Calculated properties

Q: What does r2SCAN+rVV10 give for RbCdBrCl2 in P4/mmm?
A: The number of electrons in occupied 3p states per Cl atom is 5.7 and the occupied Cl 3p band center relative to the valence band maximum is -1.56 eV.

Task: estimate the r2SCAN+rVV10 result for C18H20Cl6N2Si2 in P-1.
Answer: number of electrons in occupied 2p states per N atom 3.8, occupied N 2p band center relative to the valence band maximum -5.87 eV, number of electrons in occupied 1s states per H atom 0.7, occupied H 1s band center relative to the valence band maximum -5.71 eV, number of electrons in occupied 3p states per Si atom 1.2 and occupied Si 3p band center relative to the valence band maximum -6.26 eV